## Pb2ZrNbO6 (space group P4/mmm)
WC results
electronic density of states near the Fermi level (within about 0.2 eV): 0.326 states/eV per atom

## CrNaS₄W (space group No. 10)
GGA-PBE results
electronic density of states near the Fermi level (within about 0.2 eV): 0.278 states/eV per atom
near-EF spin polarization: -47.77 %
maximum local spin moment: 2.419 μ_B